We ran HSE on the vacancy-C pair (V_O–C_O) in ferroelectric orthorhombic hafnium dioxide (charge -1, spin 1/2, on the O site with 3 Hf at a mean 2.10 Å and the O site with 4 Hf at a mean 2.18 Å, about C1 symmetry, nucleus: C with 4 Hf at 2.08 to 2.17 Å, part of the defect, 4.42 Å from the atom with the most spin) (remark: this charge is never the stable one; the electron may be partly the host's own) and found that its carbon-13 contact hyperfine coupling is 11.5 MHz, its dipolar ¹³C hyperfine coupling constant T (A∥ = a_iso + 2T) is 5.35 MHz, its local spin population from Voronoi analysis is 0.068 electrons, its atomic s spin population ρ_s (PAW sphere) is 0.002 electrons and its p-projected spin magnetization within the atom's PAW sphere is 0.026 electrons.
When ZnEt2 adsorbed on bare amorphous InGaZnO4 (coverage 0.86 per nm², reacted: split into ZnC2H5 (on O) and C2H5 (on In), 1 Zn-C bond opened) is calculated with rev-vdW-DF2//r2SCAN+rVV10 (remark: not checked against measurements; one small patch, and a learned potential made the glass; other products may be lower), the adsorption energy with surface reaction, referenced to the gas-phase molecule (exothermic negative) is -2.41 eV.
When the reaction SiHN(C(CH3)(NCH(CH3)2))(CH(CH3)2)* → iPr-amd* + SiH* on Si-terminated NiSi2(111) (iPr-amd: N,N'-diisopropylacetamidinate) is calculated with r2SCAN+rVV10//rev-vdW-DF2 (remark: the same calculation in rev-vdW-DF2 missed its lab check; the saddle has no imaginary mode on a rigid slab; the saddle is mainly another motion than the bond's breaking), the activation energy from the adsorbed reactant is 0.85 eV.
We ran r2SCAN on r2SCAN+rVV10 geometries on a surface O atom (bonded to Si, and to Si of the adsorbate; 0.3 Å below the adsorbate-free surface's top heavy atom) beside the adsorbed product of the step O-H* + SiH2(NHtBu)2 → O-SiH2(NHtBu)* + tBuNH2 on α-cristobalite SiO2(101) with 4.9 Q³ silanols/nm² (surface concentration Γ = 0.61 nm⁻²) (remark: the product may have lower forms) and found that its ground-state Bader charge of O is -1.64 e and its Bader charge on core-ionised O, counting the hole's positive charge is -0.91 e.
We ran HSE06-D3(BJ) on r2SCAN+rVV10 geometries on the HfS2/Ga2S3 heterobilayer with polar α-In2Se3-type Ga2S3 (1×1 overlayer on a 1×1 polar substrate strained to fit, tetrahedral side up, substrate P↑ (toward HfS2)) (remark: not checked against measurements) and found that its step in the planar-averaged electrostatic potential, upper vacuum minus lower is 1.630 V.
When anatase TiO2 co-doped with 1 Ga and 1 Sb on Ti sites per 8 formula units (lowest-energy configuration found, relaxed to zero stress, space group P-42m, parent anatase axes with a ≤ b) is calculated with GGA-PBEsol (remark: not checked against measurements), the a is 3.775 angstrom, the unit cell parameter b is 3.775 angstrom, the lattice constant c is 9.766 angstrom and the volume per formula unit is 34.79 Å^3.
When the band of the symmetric Si-H stretch of SiH2 bonded to C and Si (one mode per cell) at the reacting site before the step SiH2CH3* → SiH* + CH4(g) (at two bonded surface atoms (Si-SiH2CH3 and Si-H)) on otherwise H-terminated Si(110) (1.3 nm² surface cell) is calculated with r2SCAN+rVV10, the average interatomic distance in the bonds that stretch is 1.486 angstrom and the longitudinal Cartesian force constant between the bonded atoms is 16.4 eV/Å².
We ran r²SCAN on an In atom (bonded to 6 O; 3.82 Å from the defect) at interstitial H (charge -1; as H on metal; nearest metals Ga at 1.8 Å, In at 1.8 Å, Zn at 2.9 Å, In at 3.0 Å and In at 3.3 Å) in amorphous In-Ga-Zn oxide (In:Ga:Zn = 3:1:2) (remark: not checked against measurements; a learned potential made the glass; usually not the lowest form at this charge; without the cell's charged background, about 0.2 eV higher per unit of positive charge; with the core hole its sign may differ) and found that its In 1s binding energy shift in the initial-state approximation, relative to the In mean in the pristine film is -0.32 eV and its change in the atom's initial-state In 1s binding energy on introducing the defect is -0.10 eV.
When CH2C(O)CHC(CH2)O(ads) → CH2C(O)CHC(CH)O(ads) + H(ads) on the Rh(111) surface is calculated with r2SCAN+rVV10//rev-vdW-DF2 (remark: not checked against measurements; the slab's lower magnetic state isn't used), the reaction energy E_rxn, non-interacting separate adsorbates is 0.63 eV.
When a Zn atom (neighbours O at 1.93, 1.96, 2.16 and 2.30 Å; H at 1.65 Å; nearest metal Zn at 2.95 Å; 1.65 Å from the defect) at an O vacancy holding two H (charge +2; as one H on metal and a hydroxyl; the missing O was bonded to 1 In and 3 Zn; nearest metals Zn at 1.8 Å, In at 2.0 Å, Zn at 2.4 Å, Zn at 2.4 Å and In at 3.6 Å) in amorphous mixed oxide of indium, gallium and zinc in the atomic proportions 5:1:6 is calculated with HSE06 ΔSCF on r2SCAN geometries (remark: not checked against measurements; a learned potential made the glass; includes a lasting rearrangement of the glass; without the cell's charged background, about 0.2 eV higher per unit of positive charge), the core-electron binding energy shift ΔCEBE of Zn 2p from the Zn mean in the defect-free film is 0.10 eV.
We ran r2SCAN+rVV10 on an isolated slab with 6 metal-atom layers built from bulk ferroelectric Pca21 Hf0.5Zr0.5O2 in the (010) orientation (peroxide-forming O adatoms at a coverage of 1 per 27 Å² on each side, polar axis along [001], Hf and Zr on alternating planes) (remark: not checked against measurements) and found that its mean cation–anion bond length in cation layer 1 (numbered from the higher-vacuum-level side) is 2.129 angstrom, its mean cation–anion bond length in cation layer 2 (numbered from the higher-vacuum-level side) is 2.119 angstrom, its mean cation–anion bond length in cation layer 3 (numbered from the higher-vacuum-level side) is 2.137 angstrom, its mean cation–anion bond length in cation layer 4 (numbered from the higher-vacuum-level side) is 2.138 angstrom, its mean cation–anion bond length in cation layer 5 (numbered from the higher-vacuum-level side) is 2.113 angstrom and its mean cation–anion bond length in cation layer 6 (numbered from the higher-vacuum-level side) is 2.120 angstrom.
When the reaction BH3(g) → BH2* + H* (dissociative adsorption; BH2 goes to the Sn atom and H to the Ge atom) at the two atoms of one dimer (bare Ge and bare Sn) on bare germanium (001) wafer surface, 2×1 reconstructed (2.56 nm² supercell) is calculated with transition-state theory on r2SCAN+rVV10 (remark: this method missed its lab check on barriers; the adsorbed state is at another site), the lg(k/s⁻¹), adsorbed state → TS, at 300 °C is 8.9, the lg(k/s⁻¹), adsorbed state → TS, at 400 °C is 9.5 and the lg(k/s⁻¹), adsorbed state → TS, at 500 °C is 10.0.
When the gas-phase ligand exchange Nb((CH3)3CN)(N(CH3)2)3 + BH3 → NbH((CH3)3CN)(N(CH3)2)2 + BH2N(CH3)2 is calculated with PW6B95-D3(BJ)//ωB97X-D3(BJ) (remark: not checked against measurements), the enthalpy change of the reaction at 298 K is -82.1 kJ mol⁻¹.
We ran r2SCAN with half a core hole on an O atom (neighbours In at 2.05 Å (which has 6 O), In at 2.11 Å (6 O), In at 2.20 Å (6 O), In at 2.23 Å (6 O)) in amorphous In2O3 (defect-free, quenched sample 4, 1 eV broadening, energy scale calibrated to ZnO's measured peak) (remark: not checked against measurements; a learned potential made the glass) and found that its cross section at the 1st of 2 maxima in the O K-edge NEXAFS spectrum is 1.02 Mb and its σ_abs at O K-edge peak 2 of 2 is 1.22 Mb.
When AlH(CH3)F on Al-terminated Al3Ta(110) is calculated with detailed balance with unit sticking on rev-vdW-DF2 (remark: this method missed its lab check on binding energies), the log10 k_des (s⁻¹) at 200 °C is -2.7, the log10 k_des (s⁻¹) at 300 °C is 0.8 and the log10 k_des (s⁻¹) at 400 °C is 3.3.
We ran r2SCAN+rVV10 on one Ar atom in a-Al2SiO5 (most favorable site in one cell, center to nearest glass atom 2.91 Å before insertion, shortest contact after insertion 3.00 Å for Ar–O) (remark: not checked against measurements; a learned potential made the glass; bonds of the glass change) and found that its energy of solution from the gas phase (negative if energetically favourable) is -0.23 eV and its change in zero-point energy on dissolution is 0.01 eV.
When the reaction SiMe3(OMe) → C4H11OSi* + H* (by C-H scission; SiMe3(OMe) = methoxytrimethylsilane) on clean Mo(110) surface (surface cell area 1.12 nm²) is calculated with rev-vdW-DF2//r2SCAN+rVV10 (remark: r2SCAN+rVV10 missed its lab check on barriers), the barrier height measured from the adsorbed state is 0.41 eV and the E_TS relative to the separated reactants is -0.43 eV.
We ran r2SCAN-D4//PBE0-D3(BJ) on the gas-phase reaction SiMe → Si + Me and found that its bond dissociation energy at 298 K (as an enthalpy) is 279.9 kJ mol⁻¹.
When La on the Al site (La_Al) in alpha-aluminium oxide (R-3c, #167) (charge 0, atom: Al with 6 O at 1.89 to 1.94 Å, 3.1 Å from the defect) is calculated with PBEsol ΔSCF on r2SCAN geometries (remark: such values missed their lab check, which had only other elements), the E_B(Al 2p) − E_B(Al 2p, perfect crystal) is -0.24 eV.
When the gas-phase dissociative ionization e⁻ + SiMe3(NiPr2) → SiMe2(NiPr2) + CH3⁺ + 2 e⁻ is calculated with ωB97M-V//ωB97X-D3(BJ) (remark: not checked against measurements), the 0 K thermochemical limit for the reaction is 13.68 eV.
When V_Si near the SiO2/Si0.75Ge0.25(001) interface (Si0.75Ge0.25 pseudomorphic to Si) (interface 2, 2.0 Å into Si0.75Ge0.25, 4×Si coordination) is calculated with TASK (remark: one site in one model; a nearby site is lower; a lower state of another sort isn't counted; the defect moves or rebonds away from this site; includes a wider rearrangement of the stack; the carrier is trapped on other atoms nearby; not converged with the cell's size; the same calculation in HSE06 missed its lab check), the effective correlation energy U_eff at charge state 0 is 2.54 eV.
We ran r2SCAN+rVV10 on Cu_4 cluster on the bare WC(0001) surface with W as the outermost layer (non-reacted adsorption configuration) (remark: this method missed its lab check) and found that its energy of the heaped or upright form less the flat-lying form is 1.02 eV.
We ran r2SCAN on HSE06 geometries on Ga on Ti's site in rutile TiO2 (P42/mnm) (charge 0, spin 1/2, about C1 symmetry, nucleus: Ga with 6 O at 1.93 to 2.04 Å, part of the defect, 2.04 Å from the atom with the most spin) and found that its C_Q(⁶⁹Ga) is -8.08 MHz and its local spin population from Voronoi analysis is -0.007 electrons.
We ran r2SCAN+rVV10 on single Rh atom on unsupported 1H-phase WS2 monolayer with a W vacancy and three of the S atoms bonded to it also missing, cut from the upper face (adsorption site on approach from below) and found that its Bader effective charge of Rh, positive for electron loss is 0.01 e, its site-projected moment of Rh (Hirshfeld scheme) is 0.10 μ_B, its total magnetisation is 1 μ_B, its nearest-neighbour Rh–S distance is 2.28 angstrom and its nearest-neighbour Rh–W distance is 2.85 angstrom.